Simulation summary

We ran DFT (r2SCAN) on SrNiRuGe2 [I-4m2] and found that its average volume per atom is 18.5 Å³/atom.